First-principles data

1. amorphous HfO₂ with 6.7 OH per 100 Å² of surface, reaction [C6H4FN]H* + Hf(NMe2)4 → [C6H4FN]Hf(NMe2)3* + HNMe2 (Hf(NMe2)4 = tetrakis(dimethylamido)hafnium) at a full inhibitor layer of FC6H4NH2 (bound by FC6H4NH2 + OH* → C6H5NF* + H2O; 3.3 per nm²), less one molecule per cell,, at a gas pressure of 10 Pa, in a 1.19 nm² simulation cell: transition-state theory on rev-vdW-DF2//r²SCAN+rVV10 (remark: not checked against measurements; one patch of a glass that a learned potential made; with estimated vibrations) log10(k/s⁻¹) from the adsorbed state at 250 °C 1.2